Simulation summary

Li3SrMnN3 [R-3, No. 148]; r²SCAN shifted to the HSE06 gap; theoretical onset above band gap 0.02 eV; onset of direct absorption at 10 per μm 2.74 eV; direct absorption at 589 nm 0.00 per μm; efficiency of an ideal solar cell 0.5 μm thick by direct absorption 8.7 %
Co2ClF3 [C2/m, No. 12]; r²SCAN+U+rVV10; electron mass (along b) 15 m_e
Zr4AlGe [I422]; DFT (r2SCAN); plasma frequency 3.17 eV; rms Fermi velocity 3.22 ×10⁵ m/s; resistivity times mean free path 16.5 ×10⁻¹⁶ Ω m²; lowest plasma frequency 3.14 eV; highest plasma frequency 3.25 eV; resistivity times mean free path along best axis 16.5 ×10⁻¹⁶ Ω m²
CaSb10O10S6 [C2/c]; hybrid DFT (HSE06); theoretical least direct gap 2.52 eV; theoretical band gap with spin-orbit coupling 2.46 eV; theoretical least direct gap with spin-orbit coupling 2.47 eV
FrYbMnSe3 [Cmcm, No. 63]; r²SCAN+rVV10; volume 30.7 Å³/atom
ThI3Cl [C2/m, No. 12]; r²SCAN + spin-orbit coupling; valence spin splitting 0.00 meV; valence spin splitting coefficient α 0.00 eV Å; conduction spin splitting 0.00 meV; conduction spin splitting coefficient α 0.00 eV Å
Ac2AsH2I [P-3m1, No. 164]; DFT (r2SCAN); bulk modulus 49 GPa
Sr2MnRh3Sb4 [P-4m2, No. 115]; DFT (r2SCAN); net moment 0.00 μB/atom
LiFeSe4O10 [Pnc2]; r²SCAN+U shifted to the HSE06 gap; refractive index at long wavelengths 2.03; electronic permittivity 4.13; refractive index at 589 nm 2.11; birefringence at long wavelengths 0.094; birefringence at 589 nm 0.102; Abbe number 17
C12H18N4 [P2_1/c, No. 14]; r²SCAN+rVV10 shifted to the HSE06 gap; refractive index at 589 nm (at 28° from a) 1.72; refractive index at 589 nm (along b) 1.78; refractive index at 589 nm (at 49° from c) 1.89
Ce3Cm5N8 [R-3m, No. 166]; DFT (r2SCAN); energy of formation -1.62 eV/atom
CsAgPuTe3 [Cmcm]; r²SCAN+rVV10; distance to the next valence band of its spin 0.00 eV
Fe7Sn8 [P2/m]; DFT (r2SCAN); elastic constant (C44) 53.6 GPa; elastic constant (C55) 55.5 GPa; elastic constant (C66) 50.3 GPa; elastic constant (C15) 1.0 GPa; elastic constant (C25) -22.6 GPa; elastic constant (C35) 2.9 GPa
Rb2LiNd(BO3)2 [Pbcm]; DFT (r2SCAN); hole mass (along a) 3.3 m_e; hole mass (along b) 10 m_e; hole mass (along c) 24 m_e
C9H4Ag2N2O3 [C2/c, No. 15]; r²SCAN + spin-orbit coupling; valence spin splitting 0.00 meV; valence spin splitting coefficient α 0.00 eV Å; conduction spin splitting 0.00 meV; conduction spin splitting coefficient α 0.00 eV Å
indium(I) sulfide (In2S) [P31m, No. 157]; r²SCAN+rVV10; sunlight absorbed by an opaque piece 43 %; daylight through a 10 nm film 21 %; width of hyperbolic range 0.00 eV; mean interband ε2 from 800 to 2500 nm 39